Simulation summary

Task: estimate the PBEsol result for the (21-34) twin boundary in hcp Ti (remark: the same calculation in r2SCAN missed its lab check; the boundary is a wide layer).
Answer: grain boundary energy 0.719 J/m²

Q: What does RPBE give for the bcc Nb Σ33(714)[11-2] STGB (remark: the same calculation in r2SCAN missed its lab check)?
A: The grain boundary energy is 1.219 J/m².

Q: What does PBEsol give for the Σ = 17 (530)[001] symmetrical tilt boundary in CsCl-type RhAl (remark: not checked against measurements)?
A: The grain boundary energy is 1.577 J/m².

Q: What does PBEsol give for the Σ37 (610)[001] symmetric tilt grain boundary in fcc Au (remark: the same calculation in r2SCAN missed its lab check; a lower structure may exist)?
A: The grain boundary energy is 0.535 J/m².

Q: What does RPBE give for the Σ3 (110)/(114)[1-10] asymmetric tilt grain boundary in bcc Fe (remark: the same calculation in r2SCAN missed its lab check; a lower structure may exist)?
A: The grain boundary energy is 1.421 J/m².

Q: What does RPBE give for the Σ13 (111) twist grain boundary in fcc Cu (remark: the same calculation in r2SCAN missed its lab check)?
A: The grain boundary energy is 0.337 J/m².

Q: What does r²SCAN give for the Σ13 (510)[001] symmetric tilt grain boundary in fcc Al (remark: this method missed its lab check)?
A: The grain boundary energy is 0.67 J/m² and the excess volume per area is 0.38 Å.

Q: What does r²SCAN give for the Σ3 (55-1)/(117)[1-10] asymmetric tilt grain boundary in CsCl-type RuAl (remark: not checked against measurements)?
A: The grain boundary energy is 1.428 J/m² and the excess volume per area is 0.33 Å.

Q: What does r²SCAN give for the Σ3 (55-7)/(-1-13)[1-10] asymmetric tilt grain boundary in rock-salt TiN (remark: not checked against measurements)?
A: The grain boundary energy is 2.512 J/m² and the excess volume per area is 0.41 Å.

Task: estimate the PBEsol result for the (301)[010] symmetric tilt grain boundary in θ-CuAl2 (remark: not checked against measurements; sensitive to the k-points).
Answer: grain boundary energy 0.528 J/m²

Task: estimate the PBEsol result for the Σ55 (756)[11-2] symmetric tilt grain boundary in bcc Ta (remark: the same calculation in r2SCAN missed its lab check).
Answer: grain boundary energy 1.492 J/m²

Task: estimate the PBEsol result for the (40-41) twin boundary in WC-type TaN (remark: not checked against measurements; a lower structure may exist).
Answer: grain boundary energy 2.775 J/m²

Q: What does RPBE give for the Σ39 (752)[-111] symmetric tilt grain boundary in bcc W (remark: the same calculation in r2SCAN missed its lab check)?
A: The grain boundary energy is 2.441 J/m².

Task: estimate the r²SCAN result for the Σ5 (001) twist grain boundary in diamond-cubic Si (remark: not checked against measurements).
Answer: grain boundary energy 0.833 J/m² and excess volume per area -0.20 Å

Q: What does RPBE give for the asymmetric 46.8° grain boundary (1 -12 8)/(14 -3 2) (Σ19) in fcc Rh (remark: not checked against measurements)?
A: The grain boundary energy is 1.24 J/m².

Q: What does RPBE give for the Σ19 (32-50)[0001] symmetric tilt grain boundary in hcp Zr (remark: the same calculation in r2SCAN missed its lab check; a lower structure may exist; may depend on the cell's size)?
A: The grain boundary energy is 0.470 J/m².